With r²SCAN, we obtain for asymmetric coincidence boundary in fcc Rh (Σ27, 35.4°, (1 -4 1)∥(-11 -4 5)) with an C interstitial (site ranked 16 of 129 by stability with a machine-learned interatomic potential (1 = most stable), 1.09 solute atoms/nm²) (remark: not checked against measurements) a ΔE_seg (reference: solute at its most stable site in bulk Rh, negative = favourable) of -0.71 eV.